First-principles data

Q: What does PBE0-D3(BJ)/SMD//B3LYP-D4 give for the aqueous cleavage of the Si-O bond of Si(OSiH3)2(CH3)-OSiH3 (a cluster model of a low-k organosilicate) by water (helped by F⁻) (extra explicit waters: 3, etchant: 1 M, mechanism: associative) (remark: this method missed its lab check)?
A: The Gibbs energy of activation at 25 °C taken as the largest increase from the reactants or any preceding minimum is 108.4 kJ mol⁻¹ and the decadic logarithm of the Eyring–Polanyi rate per bond in s⁻¹ at 25 °C with etchant at 1 mol dm⁻³ is -6.2.

Task: estimate the DLPNO-CCSD(T)/CBS//B3LYP-D4 plus ωB97M-V/SMD solvation result for the hydrolysis of the Si-Si bond in SiH2(OH)-Si(OH)3 (a cluster model of silicon) in aqueous solution (competing associative path, not the lowest found, 3 extra explicit waters, pure water) (remark: this method missed its lab check).
Answer: Gibbs energy of activation at 25 °C taken as the largest increase from the reactants or any preceding minimum 137.0 kJ mol⁻¹